## Na₂Mg₂PSb (P4mm, tetragonal)
BLYP results
me*: 0.17 m₀